DFT results

When Ba2Cd2P2Te in R-3m is calculated with DFT-HSE06, the theoretical smallest direct gap is 1.37 eV.